Task: estimate the HISS result for a vacancy of W in 2H-WS2 [P63/mmc] (net spin 0 μB at charge 0 and 1 μB at charge -1) (remark: this method missed its lab check).
Answer: transition level above valence band (0/-1) 0.23 eV and transition level below conduction band (0/-1) 1.42 eV

Task: estimate the DFT-HSE06 result for Ag on Zr's site in HfZrO4 [P21] (an ordered alloy) (remark: less sure for a partly filled d or f shell; the host's gap may be too narrow).
Answer: transition level above valence band (+1/-1) 1.28 eV, transition level below conduction band (+1/-1) 4.45 eV, transition level above valence band (-1/-2) 1.76 eV, transition level below conduction band (-1/-2) 3.97 eV, transition level above valence band (-2/-3) 2.81 eV and transition level below conduction band (-2/-3) 2.93 eV

Q: What does r²SCAN with HSE06 band edges give for a Fe-on-Ga substitution in luzonite Ga3AlAs4 [P-43m] (ordered phase of the alloy) (remark: less sure for a partly filled d or f shell; this method missed its lab check)?
A: The transition level above valence band (0/-1) is 0.78 eV and the transition level below conduction band (0/-1) is 0.89 eV.

Q: What does DFT-r2SCAN give for a Nb-on-In substitution in indium phosphide (InP) (charge-state-specific ground-state geometry)?
A: The transition level above valence band (+1/0) is 0.46 eV, the pressure coefficient of the transition level's height above the valence band (+1/0) is -8 meV/GPa and the pressure coefficient of the transition level's depth below the conduction band (+1/0) is 93 meV/GPa.

Task: estimate the DFT-HSE06 result for a Ge-on-Si substitution in sinoite (disilicon dinitride oxide) (net magnetization 0 μB (q = 0), 1 μB (q = -1)) (remark: one charge is never the lowest (negative U)).
Answer: transition level above valence band (0/-1) 6.01 eV and transition level below conduction band (0/-1) 0.58 eV

Q: What does HSE06 + a hydrogenic model with r²SCAN's band mass give for Pt in an interstitial position in PZT 50/50 (Pb2ZrTiO6) [R3m] (remark: a lower state may be missing; spin-orbit coupling matters here, and is left out; less sure for a partly filled d or f shell; the host's gap is unsure; this method missed its lab check)?
A: The transition level above valence band (+1/0) is 3.92 eV and the transition level below conduction band (+1/0) is 0.00 eV.

Task: estimate the DFT-HSE06 result for a Na–vacancy defect pair (Na_Cd–Vac_Cd) in cadmium telluride (CdTe) (charge-state-specific ground-state geometry) (remark: the pair may not be bound; not checked against measurements).
Answer: transition level above valence band (-1/-3) 1.12 eV

Q: What does HISS give for a Cd–vacancy defect pair (Cd_Ga–Vac_Ga) in gallium nitride (GaN) (net magnetization 3 μB (q = -1), 2 μB (q = -2)) (remark: the spin is unsure; the pair isn't bound at some charges; this method missed its lab check)?
A: The transition level above valence band (-1/-2) is 2.15 eV and the transition level below conduction band (-1/-2) is 1.91 eV.

Task: estimate the HISS result for a B–Mg defect pair (B_C–Mg_Si) in 4H-silicon carbide [P6_3mc] (on the quasi-cubic site of C and the quasi-cubic site of Si, net spin 1 μB at charge -2 and 0 μB at charge -3) (remark: the pair isn't bound at some charges; this method missed its lab check).
Answer: transition level above valence band (-2/-3) 3.49 eV and transition level below conduction band (-2/-3) 0.19 eV

Q: What does DFT-HSE06 give for Au in an interstitial position in tetragonal lead titanate [P4mm] (remark: a lower state may be missing; spin-orbit coupling matters here, and is left out; less sure for a partly filled d or f shell; the host's gap is unsure; this method missed its lab check)?
A: The transition level above valence band (+3/+1) is 1.39 eV and the transition level below conduction band (+3/+1) is 1.72 eV.

Task: estimate the r²SCAN with HSE06 band edges result for vanadium (V, which isn't a vacancy) on Ti's site in rhombohedral BaTiO3 [R3m] (remark: less sure for a partly filled d or f shell; the host's gap is unsure; this method missed its lab check).
Answer: transition level above valence band (+1/0) 2.52 eV, transition level below conduction band (+1/0) 1.44 eV, transition level above valence band (0/-1) 2.79 eV, transition level below conduction band (0/-1) 1.17 eV, transition level above valence band (-1/-2) 3.10 eV and transition level below conduction band (-1/-2) 0.86 eV

Q: What does DFT-r2SCAN give for an O–Y defect pair (O_F–Y_Ca) in fluorite calcium fluoride (charge-state-specific ground-state geometry) (remark: not checked against measurements)?
A: The transition level above valence band (+1/0) is 2.04 eV, the pressure coefficient of the transition level's height above the valence band (+1/0) is -11 meV/GPa and the pressure coefficient of the transition level's depth below the conduction band (+1/0) is 78 meV/GPa.